Cs4Cu2PdS6 [P-1]; HSE06; calculated direct gap Eg^dir 2.06 eV
Ba3AsN [P63/m]; HSE06; calculated direct gap Eg^dir 1.70 eV